{"compound": "Rh(CH2CHCH2)3 adsorbed on Rh(111) precovered with 5.1 H per nm²", "system": "1.57 nm² cell", "method": "rev-vdW-DF2", "C-H bond length within the adsorbate [Å]": 1.24}